rev-vdW-DF2 run on TaHfS₂Te₂ [P3m1], neutral missing S atom (v(S)) (next to 3 Ta), relative to the pure elements, supercell of 24 atoms (remark: doubtful: it includes the strain energy of another functional's geometry) finished: formation energy = 3.41 eV